| Compound | Case | Functional | Remark | Mean length of the bonds involved in the stretch [Å] | k∥ (Cartesian, interatomic, along the bond) [eV/Å²] |
|---|---|---|---|---|---|
| OH-terminated α-cristobalite SiO2(101) with 4.9 single Si-OH groups per nm² | band of the O-H stretch of OH bonded to Si (one mode per cell) at the reacting site after the step O-HfI3* + H2S → O-HfI2(SH)* + HI (earlier: HfI4 binds at O-H and loses I as HI), A_cell = 1.6 nm² | r²SCAN+rVV10 | the product may have lower forms | 0.962 | 49.8 |